Relaxed structures from a DFT study of the reaction B-O-H* + TiCl4 → B-O-TiCl3* + HCl (next cycle's ligand exchange; following O-H* + BCl3 → O-BCl2* + HCl and then O-BCl2* + H2O → O-BCl(OH)* + HCl and then O-BCl(OH)* + H2O → O-B(OH)2* + HCl; the grafted B is bonded to one O of the surface) on α-cristobalite SiO2(101) with 4.9 single silanols per nm²

They can include metastable forms, forms that only their symmetry keeps from distorting, and reference structures, such as a clean host or a free molecule. Many lattices were held, and may come from another functional. Learned potentials proposed many of the starting structures, and made any amorphous part.

A slab (1 B, 3 Cl, 16 H, 66 O, 32 Si and 1 Ti atoms), relaxed in r2SCAN+rVV10 with the first 40 atoms held:
119
Lattice="12.8567 0 0 -2.0524 12.6918 0 0 0 25" pbc="T T F"
H 7.08 2.814 6
H 3.353 5.987 6
H -0.375 9.16 6
H 8.755 12.333 6
H 1.73 0.184 6.474
H 10.859 3.357 6.474
H 7.132 6.53 6.474
H 3.405 9.703 6.474
O 5.86 1.102 7.332
O 2.133 4.275 7.332
O 11.262 7.448 7.332
O 7.535 10.621 7.332
Si 6.589 2.542 7.355
Si 2.862 5.715 7.355
Si -0.866 8.888 7.355
Si 8.264 12.061 7.355
Si 2.254 0.294 7.843
O 9.266 0.518 7.774
Si 11.383 3.467 7.843
O 5.539 3.691 7.774
Si 7.656 6.64 7.843
O 1.812 6.864 7.774
Si 3.929 9.813 7.843
O 10.942 10.037 7.774
O 0 2.816 7.898
O 9.129 5.989 7.898
O 5.402 9.162 7.898
O 1.675 12.335 7.898
Si 5.232 0.017 8.345
O 2.383 1.84 8.29
Si 1.505 3.19 8.345
O 11.512 5.013 8.29
Si 10.634 6.363 8.345
O 7.785 8.186 8.29
Si 6.907 9.536 8.345
O 4.058 11.358 8.29
O 7.806 2.577 8.414
O 4.078 5.75 8.414
O 0.351 8.923 8.414
O 9.48 12.096 8.414
Si 9.108 1.719 8.85
Si 1.651 8.061 8.846
O 10.407 2.678 8.863
Si 5.377 4.891 8.851
O 6.677 5.852 8.867
O 2.953 9.02 8.869
Si 10.78 11.24 8.851
O -0.772 12.192 8.866
O 5.251 0.653 9.83
O 1.541 3.851 9.815
O 10.639 7.014 9.823
O 6.904 10.18 9.828
O 8.945 1.121 10.339
O 5.181 4.309 10.345
O 1.461 7.427 10.32
O 10.583 10.669 10.349
O 0.105 2.195 11.232
Si 4.608 0.455 11.294
Si 0.878 3.617 11.262
O 9.185 5.402 11.292
Si 9.991 6.801 11.285
O 5.477 8.569 11.32
Si 6.268 9.99 11.294
O 1.744 11.746 11.311
O 3.602 1.674 11.619
O -0.141 4.823 11.597
O 8.995 8.029 11.625
O 5.267 11.2 11.655
Si 1.939 7.675 11.844
Si 9.454 1.387 11.856
Si 5.695 4.517 11.868
Si -1.757 10.899 11.867
O 10.917 0.758 12.119
O 7.157 3.885 12.084
O 3.413 7.059 12.108
O 2.088 9.255 12.113
O -0.301 10.237 12.078
O 9.58 2.962 12.166
O 5.823 6.098 12.208
O -1.599 12.464 12.222
Si 4.95 7.436 12.34
Si 1.246 10.606 12.339
O 5.777 0.482 12.409
Si 12.463 1.142 12.365
O 2.04 3.647 12.389
Si 8.692 4.296 12.379
O 11.172 6.816 12.386
O 7.448 10.006 12.399
O 8.4 0.647 12.829
Si 3.362 2.797 12.766
O 4.642 3.782 12.849
Si -0.377 5.94 12.752
O 0.896 6.942 12.831
Si 8.784 9.158 12.763
Si 5.067 12.355 12.788
O 10.042 10.168 12.851
O -0.165 1.805 13.833
O 1.49 11.154 13.846
O 8.816 4.861 13.885
O 5.164 8.047 13.878
H 6.095 8.23 14.105
H 0.739 1.763 14.18
O 2.984 2.117 14.194
H 9.692 5.082 14.224
O -0.717 5.232 14.172
O 8.509 8.377 14.159
O 4.776 11.739 14.253
H -0.337 4.366 14.354
H 3.576 1.473 14.596
H 5.459 11.27 14.747
O 2.881 9.53 14.913
H 8.446 8.868 14.983
B 2.161 10.722 14.951
Cl 3.356 6.336 15.54
Ti 3.993 8.446 15.739
O 2.054 11.458 16.079
Cl 6.039 9.413 16.22
H 2.504 11.065 16.837
Cl 3.255 8.811 17.807

A slab (1 B, 3 Cl, 16 H, 66 O, 32 Si and 1 Ti atoms), relaxed in r2SCAN+rVV10 with the first 40 atoms held:
119
Lattice="12.8567 0 0 -2.0524 12.6918 0 0 0 25" pbc="T T F"
H 7.08 2.814 6
H 3.353 5.987 6
H -0.375 9.16 6
H 8.755 12.333 6
H 1.73 0.184 6.474
H 10.859 3.357 6.474
H 7.132 6.53 6.474
H 3.405 9.703 6.474
O 5.86 1.102 7.332
O 2.133 4.275 7.332
O 11.262 7.448 7.332
O 7.535 10.621 7.332
Si 6.589 2.542 7.355
Si 2.862 5.715 7.355
Si -0.866 8.888 7.355
Si 8.264 12.061 7.355
Si 2.254 0.294 7.843
O 9.266 0.518 7.774
Si 11.383 3.467 7.843
O 5.539 3.691 7.774
Si 7.656 6.64 7.843
O 1.812 6.864 7.774
Si 3.929 9.813 7.843
O 10.942 10.037 7.774
O 0 2.816 7.898
O 9.129 5.989 7.898
O 5.402 9.162 7.898
O 1.675 12.335 7.898
Si 5.232 0.017 8.345
O 2.383 1.84 8.29
Si 1.505 3.19 8.345
O 11.512 5.013 8.29
Si 10.634 6.363 8.345
O 7.785 8.186 8.29
Si 6.907 9.536 8.345
O 4.058 11.358 8.29
O 7.806 2.577 8.414
O 4.078 5.75 8.414
O 0.351 8.923 8.414
O 9.48 12.096 8.414
Si 10.776 11.238 8.85
Si 9.109 1.721 8.851
O 10.409 2.677 8.865
Si 5.378 4.892 8.855
O 6.68 5.849 8.866
Si 1.65 8.065 8.852
O 2.954 9.021 8.868
O -0.772 12.187 8.869
O 5.243 0.639 9.838
O 1.536 3.833 9.822
O 10.669 7.011 9.82
O 6.926 10.17 9.829
O 1.445 7.49 10.348
O 10.535 10.66 10.338
O 8.94 1.148 10.352
O 5.189 4.318 10.354
O 0.134 2.116 11.226
O 9.204 5.326 11.201
O 5.471 8.503 11.239
Si 4.598 0.389 11.296
Si 0.879 3.556 11.264
Si 9.99 6.742 11.252
Si 6.264 9.917 11.276
O 1.764 11.656 11.264
O -0.171 4.736 11.603
O 8.964 7.94 11.591
O 5.262 11.129 11.634
O 3.58 1.587 11.659
Si 9.429 1.367 11.882
Si 5.672 4.518 11.889
Si 1.923 7.665 11.885
Si 11.044 10.83 11.864
O -0.341 10.182 12.012
O 10.898 0.754 12.137
O 7.149 3.913 12.124
O 3.401 7.059 12.097
O 9.541 2.933 12.264
O 5.786 6.085 12.274
O 2.035 9.225 12.301
Si 1.181 10.59 12.333
O -1.659 12.384 12.273
O 5.764 0.4 12.417
Si 12.455 1.095 12.376
O 2.04 3.6 12.386
Si 8.693 4.302 12.357
O 11.144 6.743 12.385
Si 4.939 7.456 12.364
O 7.425 9.922 12.405
Si -0.398 5.869 12.742
O 8.371 0.592 12.821
Si 3.352 2.737 12.787
O 4.634 3.725 12.842
O 0.876 6.862 12.82
Si 8.742 9.048 12.754
O 10.016 10.043 12.835
Si 5.061 12.27 12.77
O -0.153 1.789 13.83
O 8.916 5.019 13.808
O 5.109 8.149 13.829
O 1.286 11.298 13.786
H 0.762 1.768 14.152
O 2.967 2.097 14.224
H 9.817 4.962 14.16
O -0.753 5.158 14.164
H 5.992 8.111 14.225
O 8.411 8.312 14.167
O 4.803 11.613 14.231
H -0.371 4.289 14.332
H 8.716 7.402 14.272
H 5.252 10.79 14.456
H 3.499 1.393 14.636
B 2.022 11.355 14.916
O 2.538 10.221 15.501
O 2.152 12.584 15.504
Cl 2.618 6.955 15.763
H 2.746 12.593 16.26
Ti 3.167 8.928 16.521
Cl 5.327 9.228 16.826
Cl 2.212 9.189 18.467

A slab (1 B, 3 Cl, 16 H, 66 O, 32 Si and 1 Ti atoms), relaxed in r2SCAN+rVV10 with the first 40 atoms held:
119
Lattice="12.8567 0 0 -2.0524 12.6918 0 0 0 25" pbc="T T F"
H 7.08 2.814 6
H 3.353 5.987 6
H -0.375 9.16 6
H 8.755 12.333 6
H 1.73 0.184 6.474
H 10.859 3.357 6.474
H 7.132 6.53 6.474
H 3.405 9.703 6.474
O 5.86 1.102 7.332
O 2.133 4.275 7.332
O 11.262 7.448 7.332
O 7.535 10.621 7.332
Si 6.589 2.542 7.355
Si 2.862 5.715 7.355
Si -0.866 8.888 7.355
Si 8.264 12.061 7.355
Si 2.254 0.294 7.843
O 9.266 0.518 7.774
Si 11.383 3.467 7.843
O 5.539 3.691 7.774
Si 7.656 6.64 7.843
O 1.812 6.864 7.774
Si 3.929 9.813 7.843
O 10.942 10.037 7.774
O 0 2.816 7.898
O 9.129 5.989 7.898
O 5.402 9.162 7.898
O 1.675 12.335 7.898
Si 5.232 0.017 8.345
O 2.383 1.84 8.29
Si 1.505 3.19 8.345
O 11.512 5.013 8.29
Si 10.634 6.363 8.345
O 7.785 8.186 8.29
Si 6.907 9.536 8.345
O 4.058 11.358 8.29
O 7.806 2.577 8.414
O 4.078 5.75 8.414
O 0.351 8.923 8.414
O 9.48 12.096 8.414
Si 10.776 11.238 8.849
Si 9.11 1.721 8.851
O 10.409 2.678 8.865
Si 5.379 4.892 8.854
O 6.68 5.85 8.866
Si 1.651 8.066 8.852
O 2.954 9.021 8.869
O -0.772 12.187 8.869
O 5.246 0.642 9.837
O 1.534 3.833 9.823
O 10.667 7.014 9.819
O 6.921 10.174 9.829
O 8.946 1.14 10.348
O 1.45 7.491 10.349
O 10.533 10.655 10.335
O 5.193 4.311 10.352
O 0.131 2.125 11.237
O 9.2 5.336 11.204
O 5.474 8.512 11.247
Si 4.598 0.394 11.293
Si 0.881 3.562 11.269
Si 9.988 6.75 11.253
Si 6.264 9.928 11.279
O 1.763 11.662 11.26
O -0.164 4.748 11.609
O 8.966 7.95 11.595
O 5.264 11.141 11.641
O 3.58 1.593 11.654
Si 9.438 1.369 11.875
Si 5.678 4.517 11.886
Si 1.931 7.67 11.885
Si 11.049 10.831 11.857
O -0.337 10.177 11.999
O 10.904 0.751 12.142
O 7.154 3.912 12.129
O 3.407 7.063 12.103
O 9.552 2.936 12.241
O 5.791 6.085 12.259
O 2.043 9.232 12.295
Si 1.181 10.591 12.326
O -1.648 12.385 12.258
O 5.761 0.405 12.418
Si 12.461 1.093 12.38
O 2.045 3.606 12.388
Si 8.7 4.302 12.356
O 11.146 6.753 12.384
Si 4.946 7.456 12.366
O 7.431 9.939 12.403
Si -0.395 5.884 12.743
O 8.376 0.604 12.819
Si 3.356 2.74 12.786
O 4.64 3.726 12.84
O 0.881 6.874 12.823
Si 8.744 9.061 12.754
O 10.024 10.05 12.836
Si 5.063 12.287 12.774
O -0.145 1.764 13.842
O 8.932 5 13.811
O 5.12 8.131 13.838
O 1.275 11.299 13.781
H 0.773 1.751 14.157
O 2.974 2.097 14.221
H 9.839 4.95 14.151
O -0.761 5.186 14.17
H 6.015 8.143 14.207
O 8.398 8.339 14.17
O 4.796 11.653 14.243
H 8.741 7.448 14.313
H -0.324 4.355 14.388
H 3.507 1.392 14.631
H 5.366 10.951 14.571
B 2.015 11.347 14.908
O 2.54 10.208 15.477
O 2.142 12.571 15.506
Cl 2.73 6.942 15.755
H 2.745 12.577 16.255
Ti 3.245 8.94 16.475
Cl 5.396 9.349 16.764
Cl 2.317 9.168 18.438

A slab (1 B, 3 Cl, 16 H, 66 O, 32 Si and 1 Ti atoms), relaxed in r2SCAN+rVV10 with the first 40 atoms held:
119
Lattice="12.8567 0 0 -2.0524 12.6918 0 0 0 25" pbc="T T F"
H 7.08 2.814 6
H 3.353 5.987 6
H -0.375 9.16 6
H 8.755 12.333 6
H 1.73 0.184 6.474
H 10.859 3.357 6.474
H 7.132 6.53 6.474
H 3.405 9.703 6.474
O 5.86 1.102 7.332
O 2.133 4.275 7.332
O 11.262 7.448 7.332
O 7.535 10.621 7.332
Si 6.589 2.542 7.355
Si 2.862 5.715 7.355
Si -0.866 8.888 7.355
Si 8.264 12.061 7.355
Si 2.254 0.294 7.843
O 9.266 0.518 7.774
Si 11.383 3.467 7.843
O 5.539 3.691 7.774
Si 7.656 6.64 7.843
O 1.812 6.864 7.774
Si 3.929 9.813 7.843
O 10.942 10.037 7.774
O 0 2.816 7.898
O 9.129 5.989 7.898
O 5.402 9.162 7.898
O 1.675 12.335 7.898
Si 5.232 0.017 8.345
O 2.383 1.84 8.29
Si 1.505 3.19 8.345
O 11.512 5.013 8.29
Si 10.634 6.363 8.345
O 7.785 8.186 8.29
Si 6.907 9.536 8.345
O 4.058 11.358 8.29
O 7.806 2.577 8.414
O 4.078 5.75 8.414
O 0.351 8.923 8.414
O 9.48 12.096 8.414
Si 9.102 1.719 8.849
O 10.41 2.67 8.866
Si 5.38 4.893 8.854
O 6.682 5.848 8.866
Si 1.651 8.067 8.859
O 2.955 9.02 8.866
Si 10.776 11.24 8.853
O -0.771 12.188 8.868
O 5.306 0.636 9.828
O 1.532 3.791 9.848
O 10.668 7.003 9.823
O 6.921 10.176 9.825
O 8.866 1.147 10.337
O 5.192 4.325 10.357
O 1.455 7.528 10.372
O 10.536 10.695 10.355
O 9.233 5.298 11.213
O 5.497 8.479 11.235
O 1.762 11.642 11.198
Si 4.626 0.355 11.253
O 0.078 2.109 11.258
Si 0.875 3.518 11.296
Si 10.002 6.724 11.262
Si 6.265 9.907 11.271
O 3.592 1.569 11.536
O 8.97 7.915 11.607
O 5.233 11.096 11.627
O -0.118 4.737 11.655
Si 9.375 1.329 11.862
Si 5.681 4.52 11.892
Si 1.927 7.707 11.915
Si 11.027 10.85 11.888
O 10.839 0.669 12.017
O -0.348 10.226 12.03
O 7.156 3.915 12.123
O 3.404 7.106 12.131
O 9.531 2.888 12.261
O 5.767 6.076 12.303
Si 1.175 10.637 12.327
O 5.738 0.348 12.421
Si 12.353 1.082 12.38
O 2.04 3.487 12.432
Si 8.709 4.273 12.366
O 11.165 6.737 12.384
Si 4.952 7.469 12.389
O 2.017 9.268 12.351
O 7.438 9.922 12.383
O -1.7 12.398 12.356
Si 3.406 2.672 12.701
O 8.328 0.57 12.824
O 4.632 3.701 12.821
Si -0.375 5.883 12.774
O 0.89 6.889 12.847
Si 8.737 9.037 12.755
O 10.018 10.026 12.843
Si 5.044 12.219 12.788
O 1.277 11.49 13.721
H 3.123 0.825 13.848
O 12.427 1.835 13.814
O 8.934 4.981 13.816
O 5.142 8.177 13.841
O 3.262 1.763 14.08
H 9.826 4.908 14.187
O -0.741 5.2 14.203
H 6.045 8.209 14.189
O 8.381 8.317 14.168
O 4.896 11.538 14.246
H 8.711 7.421 14.309
H 4.633 10.609 14.286
H -0.315 4.366 14.433
H 0.189 1.581 14.512
B 1.828 11.395 14.978
O 2.389 10.226 15.372
O 1.755 12.496 15.786
Cl 5.206 2.94 16.057
H 2.743 10.264 16.266
Ti 3.577 1.492 16.354
Cl 1.451 2.228 16.416
Cl 3.799 1.17 18.52
